{"formula": "Al(CH3)2Cp adsorbed on Al/Cu-terminated θ-CuAl2(101)", "xc": "RPBE//rev-vdW-DF2", "remark": "the same calculation in rev-vdW-DF2 missed its lab check", "formation energy (against Al(CH3)2Cp(g)) [eV]": -0.04, "formation energy (against Al(s), CH4(g) and H2(g)) [eV]": 7.78}
{"formula": "an O vacancy in amorphous InGaZnO4", "case": "mean over 3 sites with 1 In + 1 Ga + 2 Zn around the O site, Fermi level at the conduction band minimum, against ½O2", "xc": "hybrid DFT (HSE06)", "remark": "a learned potential made the glass; not checked against measurements", "formation energy (charge +2) [eV]": 2.91}
{"formula": "interstitial fluorine in amorphous indium gallium oxide (In:Ga = 1:1)", "case": "site where it relaxes to a fluoride ion in the -1 charge state, d(F–In) = 2.18, 2.23, 2.28 Å, EF = EC, μ_F = ½E(F₂)", "xc": "HSE06 (relaxed in HSE06)", "remark": "a learned potential made the glass; not checked against measurements; one site in one model", "formation energy (charge -1) [eV]": -2.86}
{"formula": "O_i near the a-ZrO₂/a-Al₂O₃ interface", "case": "1.5 Å into the amorphous Al2O3 from interface 1, bonded to 1 Al + 3 Zr at charge +2, bonded to 3 Al + 1 Zr at charge -2, Fermi level at the VBM of amorphous ZrO2, against O2 molecules", "xc": "hybrid DFT (HSE06)", "remark": "one site in one model; the defect moves or rebonds away from this site; its depth differs with its charge; not checked against measurements", "formation energy (charge +2) [eV]": -1.69, "formation energy (charge +1) [eV]": -0.09}
{"formula": "interstitial H near the interface of ZrO2/SiO2 on Si(001)", "case": "0.7 Å into the amorphous SiO2 from interface 2, the first interface of SiO2 with ZrO2, bonded to 1 O at charge +1, bonded to 1 Si at charge -1, Fermi level at the VBM of Si, against H2 molecules", "xc": "DFT (r2SCAN)", "remark": "one site in one model; not checked against measurements", "formation energy (charge +1) [eV]": -0.16}
{"formula": "one added water molecule (whole or as two hydroxyls) in amorphous In-Ga oxide (In:Ga = 3:1)", "case": "at a site beside a void where it rests at charge 0 as two hydroxyls, with O bonded to In at 2.06 Å, In at 2.16 Å, and O bonded to In at 2.17 Å, In at 2.21 Å, Fermi level at the conduction band minimum, against water vapour", "xc": "HISS", "remark": "a learned potential made the glass; not checked against measurements, and a related check on crystals missed; without dispersion; one site in one model; includes a lasting rearrangement of the glass", "formation energy (charge 0) [eV]": -1.16}
{"formula": "cyclo[C(CH2CH3)CH2CH2CHCH] adsorbed on Al-terminated NiAl(100)", "xc": "RPBE//rev-vdW-DF2", "remark": "the same calculation in rev-vdW-DF2 missed its lab check", "formation energy (against CH4(g) and H2(g)) [eV]": 6.60}
{"formula": "a Si vacancy near the interface of SiO2 on Si(111)", "case": "1.5 Å into the Si from interface 2, at a site bonded to 4 Si, Fermi level at the VBM of Si, against Si", "xc": "HISS", "remark": "one site in one model; includes a wider rearrangement of the stack; not checked against measurements", "formation energy (charge 0) [eV]": 3.94}
{"formula": "interstitial O near the interface of amorphous HfO2 on amorphous SiO2", "case": "6.0 Å into the amorphous HfO2 from interface 1, bonded to 2 O at charge +2, bonded to 3 Hf at charge -2, Fermi level at the VBM of amorphous HfO2, against O2 molecules", "xc": "HISS", "remark": "one site in one model; includes a wider rearrangement of the stack; the defect moves or rebonds away from this site; not converged with the cell's size; its depth differs with its charge; not checked against measurements", "formation energy (charge -1) [eV]": 3.11, "formation energy (charge -2) [eV]": 4.85}
{"formula": "As_Al substitutional defect near the Al₂O₃/In₀.₅Ga₀.₅As(001) interface (cation-terminated In₀.₅Ga₀.₅As face)", "case": "1.5 Å into the amorphous Al2O3 from interface 1, the upper cation-terminated (001) face of In0.5Ga0.5As against Al2O3, at a site bonded to 4 O, Fermi level at the VBM of In0.5Ga0.5As, against grey As and fcc Al", "xc": "hybrid DFT (HSE06)", "remark": "one site in one model; includes a wider rearrangement of the stack; not converged with the cell's size; a hybrid's energy for a metal is a doubtful reference; not checked against measurements", "formation energy (charge -2) [eV]": 7.07}
{"formula": "interstitial hydrogen in amorphous indium germanium oxide (In:Ge = 5:1)", "case": "averaged over sites, EF = CBM, ½H₂ reference", "xc": "DD-PBE0", "remark": "a learned potential made the glass; not checked against measurements; some of its traps are shallow in r2SCAN, and may ionise in a larger cell", "formation energy (charge -1) [eV]": 0.41}
{"formula": "SiHI₂ on Si-terminated TaSi₂(101̄2) with a preadsorbed CH₃ density of 7.9 × 10¹⁴ cm⁻²", "case": "periodic surface cell of 1.53 square nanometres", "xc": "rev-vdW-DF2", "remark": "this method missed its lab check on clean surfaces; the surface itself rearranges; the layer has a lower arrangement that the search missed", "formation energy (against HI(g), SiH4(g) and H2(g)) [eV]": -2.08}
{"formula": "CH on aluminum-terminated D0₂₃-structured ZrAl₃(110)", "xc": "rev-vdW-DF2", "remark": "this method missed its lab check", "formation energy (against CH4(g) and H2(g)) [eV]": 1.05}
{"formula": "CF3CO adsorbed on Rh(100)", "xc": "optB88-vdW//rev-vdW-DF2", "remark": "the same calculation in rev-vdW-DF2 missed its lab check", "formation energy (against H2O(g), CH4(g), HF(g) and H2(g)) [eV]": 3.02}
{"formula": "Al on Hf's site near the interface of amorphous HfO2 on amorphous Al2O3", "case": "1.1 Å into the amorphous HfO2 from interface 2, at a site bonded to 6 O, Fermi level at the VBM of amorphous HfO2, against fcc Al and hcp Hf", "xc": "DFT (r2SCAN)", "remark": "one site in one model; not checked against measurements", "formation energy (charge 0) [eV]": 3.78, "formation energy (charge -1) [eV]": 4.19}
{"formula": "a Si vacancy near the interface of Al2O3 on 4H-SiC(0001)", "case": "5.9 Å into the 4H-SiC from interface 1, the Si face, (0001), of 4H-SiC against Al2O3, at a site bonded to 4 C, Fermi level at the VBM of 4H-SiC, against Si", "xc": "HISS", "remark": "one site in one model; the defect moves or rebonds away from this site; not checked against measurements", "formation energy (charge +2) [eV]": 4.17, "formation energy (charge +1) [eV]": 5.73, "formation energy (charge 0) [eV]": 8.06}
{"formula": "Hf(HN(CH3)2)(N(CH3)2)(NH2) adsorbed on Hf/N-terminated HfN(100)", "xc": "rev-vdW-DF2", "remark": "this method missed its lab check", "formation energy (against Hf(s), CH4(g), NH3(g) and H2(g)) [eV]": 0.25}
{"formula": "interstitial N₂ molecule in 2:2:1 amorphous In-Ga-Zn oxide (ratio In:Ga:Zn)", "case": "void-adjacent site where it sits as molecular N₂ in charge state 0, neither N bonded to a metal, EF at the CBM, relative to N₂ gas", "xc": "hybrid DFT (HSE06)", "remark": "a learned potential made the glass; not checked against measurements; without dispersion; one site in one model; includes a lasting rearrangement of the glass", "formation energy (charge 0) [eV]": 1.24}
{"formula": "atomic N adsorbed on Pt(111)", "xc": "optB88-vdW//rev-vdW-DF2", "remark": "the same calculation in rev-vdW-DF2 missed its lab check", "formation energy (against NH3(g) and H2(g)) [eV]": 1.03}
{"formula": "H adatom on Si-terminated tetragonal WSi₂(112) at an initial Cl coverage of 4.8 nm⁻²", "case": "periodic surface cell of 1.24 square nanometres", "xc": "r2SCAN+rVV10//rev-vdW-DF2", "remark": "the same calculation in rev-vdW-DF2 missed its lab check on clean surfaces", "formation energy (against H2(g)) [eV]": -0.34, "change in adsorption energy from the clean surface (positive if weaker) [eV]": 0.35}
{"formula": "Ir(Me-amd)(CO) adsorbed on Si-terminated IrSi(011) (axes b < a < c) precovered with 15.3 Si per nm²", "case": "1.57 nm² cell, Me-amd: N,N'-dimethylacetamidinate", "xc": "r2SCAN+rVV10//rev-vdW-DF2", "remark": "the same calculation in rev-vdW-DF2 missed its lab check on clean surfaces; the surface itself rearranges; the layer is metastable", "formation energy (against Ir(s), CH4(g), NH3(g), H2O(g) and H2(g)) [eV]": 3.97, "change in adsorption energy from the clean surface (positive if weaker) [eV]": -0.51}
{"formula": "an O vacancy near the interface of amorphous Al2O3 on SnO(001)", "case": "2.8 Å into the SnO from interface 2, at a site bonded to 4 Sn, Fermi level at the VBM of SnO, against O2 molecules", "xc": "r2SCAN+rVV10", "remark": "one site in one model; not checked against measurements", "formation energy (charge +1) [eV]": 4.57, "formation energy (charge 0) [eV]": 4.38}
{"formula": "Ni(C₂H₄)Cl(ads) on Ni(111)", "xc": "optB88-vdW//rev-vdW-DF2", "remark": "the same calculation in rev-vdW-DF2 missed its lab check", "formation energy (against Ni(s), CH4(g), HCl(g) and H2(g)) [eV]": 0.59}
{"formula": "atomic Si adsorbed on Si-terminated Mo3Si(110) precovered with 14.8 Si per nm²", "case": "periodic surface cell of 1.35 square nanometres", "xc": "optB88-vdW//rev-vdW-DF2", "remark": "the same calculation in rev-vdW-DF2 missed its lab check on clean surfaces; the layer has a lower arrangement that the search missed", "formation energy (against SiH4(g) and H2(g)) [eV]": 0.36, "change in adsorption energy from the clean surface (positive if weaker) [eV]": 0.75}
{"formula": "F_O in amorphous In-Ga-Zn-O (In:Ga:Zn = 1:4:1)", "case": "O position with first-shell Ga at 1.87, 2.10 Å and In at 2.18 Å in the undefected host, EF at the CB minimum, (1/2)F₂ and (1/2)O₂ as energy references", "xc": "hybrid DFT (HSE06)", "remark": "a learned potential made the glass; not checked against measurements; one site in one model", "formation energy (charge +1) [eV]": -1.59}
{"formula": "CH2OH adsorbed on Ir(211) precovered with 1.6 acac per nm²", "case": "1.82 nm² cell, acac: acetylacetonate", "xc": "r2SCAN+rVV10//rev-vdW-DF2", "remark": "the same calculation in rev-vdW-DF2 missed its lab check on clean surfaces; the layer has a lower arrangement that the search missed; the search may have missed a lower arrangement of the layer", "formation energy (against CH4(g), H2O(g) and H2(g)) [eV]": 0.21}
{"formula": "interstitial C near the interface of SiO2 on Si3N4", "case": "1.3 Å into the amorphous SiO2 from interface 2, bonded to 1 N + 1 O + 1 Si at charge +2, bonded to 1 O + 2 Si at charge -2, Fermi level at the VBM of amorphous Si3N4, against graphite", "xc": "HISS", "remark": "one site in one model; not checked against measurements", "formation energy (charge -1) [eV]": 5.84, "formation energy (charge -2) [eV]": 10.25}
{"formula": "Al(acac)(CH3) adsorbed on Al/Cu-terminated η2-CuAl(001) (axes b < c < a)", "case": "acac: acetylacetonate", "xc": "optB88-vdW//rev-vdW-DF2", "remark": "the same calculation in rev-vdW-DF2 missed its lab check", "formation energy (against Al(s), CH4(g), H2O(g) and H2(g)) [eV]": 1.44}
{"formula": "an N vacancy near the interface of amorphous Al2O3 on amorphous Si3N4", "case": "1.2 Å into the amorphous Si3N4 from interface 2, at a site bonded to 3 Si, Fermi level at the VBM of amorphous Si3N4, against N2 molecules", "xc": "DFT (r2SCAN)", "remark": "one site in one model; the defect moves or rebonds away from this site; not checked against measurements", "formation energy (charge +1) [eV]": 3.14, "formation energy (charge 0) [eV]": 4.92}
{"formula": "interstitial hydrogen near the interfaces of a Hf₀.₅Zr₀.₅O₂/SiO₂ bilayer dielectric on Si(001)", "case": "2.3 Å into the amorphous Hf0.5Zr0.5O2 from interface 2, the first interface of SiO2 with Hf0.5Zr0.5O2, bonded to 1 O at charge +1, bonded to 2 Hf at charge -1, Fermi level at the VBM of Si, against H2 molecules", "xc": "HISS", "remark": "one site in one model; not checked against measurements", "formation energy (charge -1) [eV]": 0.94}
{"formula": "Cl_O in amorphous In-Ga oxide (In:Ga = 1:5)", "case": "mean over sites, Fermi level at the conduction band minimum, against ½Cl₂ and ½O₂", "xc": "hybrid DFT (HSE06)", "remark": "a learned potential made the glass; not checked against measurements", "formation energy (charge +1) [eV]": 2.49}
{"formula": "an O vacancy near the interface of GeO2 on Ge(110)", "case": "0.3 Å into the amorphous GeO2 from interface 1, at a site bonded to 2 Ge, Fermi level at the VBM of Ge, against O2 molecules", "xc": "HISS", "remark": "one site in one model; a charge may be bound only by the small cell; not checked against measurements", "formation energy (charge -2) [eV]": 5.41}